| crystal | space group | case | theory | remark | result |
|---|---|---|---|---|---|
| acetylacetone (enol) adsorbed on GaN(10-10), with one F on each top Ga and one H on each top N | - | coverage 1.01 per nm², intact | ωB97M-V//r2SCAN+rVV10 | not checked against measurements | adsorption energy (negative if bound) -0.89 eV |
| GeSe2 in the amorphous state | - | reaction Ge-Se + HF → Ge-F + H-Se of one molecule with one Ge-Se bond, at one 2.56 Å bond picked for a low transition state, with the attacked Ge bonded to 2 Se, and the leaving Se to 2 Ge at an angle of 111° to the bond | PBE0-D3(BJ) on r2SCAN+rVV10 geometries | not checked against measurements; a learned potential made the glass | energy of the molecule beside the bond before it reacts (relative to the free gas and the empty glass) -0.07 eV |
| amorphous In-Ga-O with In:Ga = 2:1 | - | O atom (bonded to 2 In and 2 Ga; to 2 In and 1 Ga without the defect; 3.94 Å from the defect) at an O vacancy holding one H (charge -1; as H on metal; the missing O was bonded to 2 In and 1 Ga; nearest metals Ga at 1.8 Å, In at 2.0 Å, In at 2.4 Å, In at 3.4 Å and In at 3.5 Å) | LAK on r2SCAN geometries | such values missed their lab check; a learned potential made the glass; it may ionize in a larger cell; metals trap two of the electrons, and in HSE06 such forms are almost never as stable as charge +1; includes a lasting rearrangement of the glass | quadrupole coupling C_Q of ¹⁷O -1.80 MHz |
| w-AlN | - | Mn_Al defect, charge +1, spin 3/2, about Cs symmetry, nucleus: N with 1 Mn at 1.87 Å and 3 Al at 1.93 to 1.95 Å, 1.87 Å from the atom with the most spin, mean of 2 alike | r2SCAN on HSE06 geometries | in a test radical the isotropic part was over 25% off the all-electron value | isotropic ¹⁴N hyperfine coupling a -1.76 MHz; axial ¹⁴N hyperfine coupling b (A∥ = a + 2b) -1.91 MHz |
| monoclinic HfO2 | P2_1/c, monoclinic | (Ba_Hf–Ta_Hf) defect complex, charge -2, spin 1/2, about C1 symmetry, nucleus: O with 1 Ta at 2.06 Å and 2 Hf at 2.08 to 2.14 Å, 2.06 Å from the atom with the most spin | r2SCAN on HSE06 geometries | in a test radical the isotropic part was over 25% off the all-electron value | isotropic ¹⁷O hyperfine coupling a -0.58 MHz; axial ¹⁷O hyperfine coupling b (A∥ = a + 2b) -3.20 MHz |
| amorphous 2:3:1 indium-gallium-zinc oxide | - | In atom (bonded to 5 O; 3.64 Å from the defect) at an O vacancy (charge 0; the missing O was bonded to 2 In, 1 Ga and 1 Zn; nearest metals Zn at 1.6 Å, Ga at 1.7 Å, In at 2.4 Å, In at 2.6 Å and In at 3.5 Å) | DFT-r2SCAN | such values missed their lab check, which had only other elements; a learned potential made the glass | quadrupole coupling C_Q of ¹¹⁵In -106 MHz; field-gradient asymmetry η 0.66 |
| layer of H adatoms on Mo(111) | - | 9.7 H atoms/nm² | r2SCAN+rVV10 on rescaled rev-vdW-DF2 geometries | the same calculation in rev-vdW-DF2 missed its lab check on pure metals | mean adsorption energy per H atom (H taken from gaseous ½ H2, negative if exothermic) -0.65 eV |
| polar orthorhombic (Pca21) HfO2 with Be on 3.12% of the cation sites and compensating vacancies on 1.56% of the O sites | - | (001) film at -2% biaxial strain, one quasi-random Hf31BeO63 cell, uniform polarization reversal with the polar and spacer layers swapping roles | HSE06 on r2SCAN+rVV10 geometries | - | calculated band gap (at the transition state) 5.98 eV |
| Ti2AlC | P63/mmc | interstitial Sb | DFT-r2SCAN | not checked against measurements; it pushes an atom of Al off its site | solution energy (against bulk Sb) 0.03 eV |
| diffusion of the pair of substitutional Ta and a vacancy on Si sites in bulk fluorite NiSi2 | - | - | DFT-r2SCAN | not checked against measurements | migration barrier 1.66 eV |
| added fluorine atom in amorphous W2C | - | in one cell, at the highest saddle of the easiest endless path, with nearby atoms W 2.13, W 2.18, W 2.24, C 2.26, C 2.40, W 2.48, W 2.65, W 2.72 Å away | DFT-r2SCAN | a learned potential made the glass | Bader charge of F -0.81 e; rough partial volume of F 9.0 Å³; largest displacement of a host atom (one of W) 0.28 Å |
| C on O's site with added H near the interface of amorphous SiO2 on β-Ga2O3(-201) | - | 3.2 Å into the β-Ga2O3 from interface 1 | DFT-HSE06 | one site in one model; the passivant doesn't stay bonded at the defect; its depth differs with its charge | net spin moment (charge state +5) 0.00 μB |